Mg2Ag4In [P1]
functional: r2SCAN
nearest neighbours (Mg–Ag): 2.72 Å
nearest neighbours (Ag–Ag): 2.78 Å
nearest neighbours (Ag–In): 2.78 Å

K5NaBr6 [C2/m]
functional: r2SCAN+rVV10
nearest neighbours (Na–Br): 3.08 Å
nearest neighbours (K–Br): 3.22 Å

K5AuP2 [P63/mmc]
functional: r2SCAN+rVV10 shifted to the HSE06 gap
refractive index at 589 nm (across c): 2.51
refractive index at 589 nm (along c): 4.11

Li3Mg2PaSe6 [C2/m]
functional: r2SCAN
distance to the next valence band: 0.04 eV